{"compound": "AlOF (amorphous)", "system": "ligand transfer F* + AlCl(CH3)2 → Cl* + AlF(CH3)2, which hands Cl to a top Al atom (originally bonded to 4 F and 2 O), periodic surface cell, 1.39 nm² in area", "method": "r²SCAN+rVV10", "remark": "one site of one small amorphous model; the starting site has a lower form", "Cl-Al distance of the newly formed bond in the product [Å]": 2.17}
{"compound": "Hf₃Ge₂", "space_group": "P4/mbm", "method": "DFT (r2SCAN)", "cell length a [Å]": 7.117, "lattice parameter c [Å]": 3.701, "measured": "a = 7.06, c = 3.72 Å (U3Si2 type)"}
{"compound": "near-interface H interstitial in SiO₂/Si(111)", "system": "9.0 Å into the Si from interface 2, bonded to 2 Si at charge +1, bonded to 1 Si at charge -1, Fermi level at the VBM of Si, against H2 molecules", "method": "DFT (r2SCAN)", "remark": "one site in one model; not checked against measurements", "formation energy for a defect charge of +1 [eV]": 1.06, "formation energy for a defect charge of 0 [eV]": 1.71, "formation energy for a defect charge of -1 [eV]": 2.23}
{"compound": "the reaction PtCl2(CO)2* → PtCl2(CO)* + CO* on Si-terminated PtSi(011) (axes b < a < c)", "method": "rev-vdW-DF2", "remark": "this method puts whole depositions too far uphill; a pose with a barely broken bond is lower", "reaction energy with each species adsorbed separately [eV]": -0.44}
{"compound": "reaction 2 CoSi(s) + Si2H6(g) → 2 CoSi2(s) + 3 H2(g)", "method": "RPBE//rev-vdW-DF2", "remark": "not checked against measurements", "reaction energy (electronic) [eV]": -0.42, "free energy change of the reaction at 200 °C, 1 bar of each gas [eV]": -1.42, "free energy change of the reaction at 300 °C, 1 bar of each gas [eV]": -1.60, "free energy change of the reaction at 400 °C, 1 bar of each gas [eV]": -1.79}
{"compound": "Si(100)-(2×1) with mixed OH/H termination, one OH and one H on every dimer, all OH on a common side of the row", "system": "etch step (*Si)2(*SiH)Si(OH) + HF(g) + H2O(g) → (*Si)2SiF(OH) + *SiH2 + H2O(g) (HF breaking the Si-Si dimer bond, with H2O as the proton's relay), periodic surface cell, 1.18 nm² in area", "method": "RPBE//r²SCAN+rVV10", "remark": "not checked against measurements", "total adsorption energy of both molecules before reaction, negative if bound [eV]": -0.63, "reaction energy from the separated reactants to the separated products [eV]": -0.83}
{"compound": "beta-Si3N4", "space_group": "P63/m", "system": "As on Si's site, net spin 0 μB at charge +1 and 1 μB at charge 0", "method": "HISS + one-dimensional multiphonon theory with HSE06 coupling", "remark": "one charge is never the lowest (negative U); other routes probably dominate; depends on where the coupling is taken; such values missed their lab check badly, and real capture can be far faster", "electron-capture cross section of the +1 charge state at 300 K, direct multiphonon process [cm²]": 5e-15}
{"compound": "an extra In atom in hydrogenated amorphous silicon carbonitride (SiCN:H) with 39% H", "system": "charge 0, mean over cells' lowest sites", "method": "DD-PBE0 on r²SCAN geometries", "remark": "not checked against measurements; the glass is a bond-switching model", "solution energy (atomic In reference) [eV]": -0.44}
{"compound": "aqueous [Co(C3H5NO2S)(H2O)3]", "system": "octahedral, quartet, ligand bound by 1 amine N, 1 carboxyl O and 1 thiol S; ligand, in any protonation state: L-cysteinate", "method": "ωB97M-V/SMD//B3LYP-D4 with no outer waters", "partial charge on Co from IAO population analysis [e]": 1.31, "intrinsic atomic orbital charge on the L-cysteinate ligand [e]": -1.52, "⟨q_IAO⟩ of the H₂O ligands [e]": 0.07, "IAO partial charge of the most positively charged hydrogen atom [e]": 0.428, "integrated spin density on Co": 2.73}
{"compound": "beta-Ga₂O₃", "system": "substitutional platinum impurity at the gallium site, 6-fold O-coordinated Ga site, mean distance 2.00 Å, total magnetic moment 1 μB for q = 0 and 0 μB for q = -1", "method": "DD-r²SCAN", "remark": "a lower electronic state was found; such values missed their lab check", "relaxation energy in charge state 0, from the equilibrium geometry of charge state -1 [eV]": 1.57, "Huang–Rhys factor for lattice relaxation after the charge-state change -1 → 0, evaluated in charge state 0": 35, "ħΩ (charge 0, 0/-1 configuration coordinate) [meV]": 41, "relaxation energy in charge state -1, from the equilibrium geometry of charge state 0 [eV]": 1.57, "Huang–Rhys factor for lattice relaxation after the charge-state change 0 → -1, evaluated in charge state -1": 42, "ħΩ (charge -1, 0/-1 configuration coordinate) [meV]": 33}
{"compound": "Mo (110), bare", "system": "reaction MoO2Cl2 → MoOCl2* + O* at a full inhibitor layer of HCOOH (bound by HCOOH → CHO2* + ½ H2; 7.2 per nm²), 1.54 nm² of surface per supercell", "method": "r²SCAN+rVV10", "remark": "not checked against measurements; from a constrained structure, not a true saddle; the adsorbed precursor is ionized, so this holds only at about one per cell", "energy barrier with respect to the adsorbed state [eV]": 0.28}
{"compound": "oxygen-deficient antipolar Pbca Hf₀.₅Zr₀.₅O₂ with cation fractions of 6.25% Y and 3.12% Ce compensated by vacancies at 1.56% of the oxygen positions", "system": "zero stress, one Zr₁₅Hf₁₄Y₂CeO₆₃ special quasirandom structure (SQS)", "method": "HSE06 on r²SCAN+rVV10 geometries", "remark": "not checked against measurements", "calculated E_g (counting any defect levels) [eV]": 3.6}
{"compound": "α-PbO₂-type (TiO₂)_8 cell with La occupying 2 and W occupying 1 of the Ti positions", "system": "lowest-energy configuration found, zero stress, space group C2", "method": "r²SCAN+rVV10", "remark": "not checked against measurements; the α-PbO2-type cell is partly reconstructed; the α-PbO2-type cell's phonons weren't tested", "smallest unit-cell parameter [Å]": 4.718, "length of the second-longest cell vector [Å]": 5.209, "lattice constant along the longest crystallographic axis [Å]": 5.733, "volume per formula unit [Å³]": 35.15, "max. displacement from ideal site [Å]": 0.67}
{"compound": "an NbOI2-type monolayer of NbOBr2", "system": "at +1% biaxial strain, relaxed from a polar start", "method": "r²SCAN+rVV10", "remark": "not checked against measurements", "closest Nb–O contact around 6-coordinate Nb [Å]": 1.81, "longest Nb-O distance for 6-coordinate Nb [Å]": 2.10, "closest Nb–Br contact around 6-coordinate Nb [Å]": 2.59, "longest Nb-Br distance for 6-coordinate Nb [Å]": 2.69}
{"compound": "reaction Ta((CH3)3CN)(N(CH3)2)3(g) + 9/2 [AlH(CH3)2]2(g) → Al3Ta(s) + 6 Al(CH3)3(g) + (CH3)3CNH2(g) + 3 CH3NCH2(g) + 5 H2(g)", "method": "ωB97M-V with measured sublimation enthalpies and rev-vdW-DF2's formation energy of the solid", "remark": "this method missed its lab check", "reaction enthalpy ΔH at T = 298 K [eV]": 5.10}
{"compound": "gaseous CH2FCH=CH2", "system": "name: 3-fluoropropene", "method": "binary-encounter-Bethe (BEB) theory on Hartree-Fock orbitals with an ωB97M-V threshold", "remark": "not checked against measurements", "total electron-impact ionization cross section at 12 eV [Å²]": 0.264, "total electron-impact ionization cross section at 15 eV [Å²]": 0.743, "total electron-impact ionization cross section at 20 eV [Å²]": 2.06, "total electron-impact ionization cross section at 30 eV [Å²]": 4.55, "total electron-impact ionization cross section at 50 eV [Å²]": 6.95, "total electron-impact ionization cross section at 70 eV [Å²]": 7.68}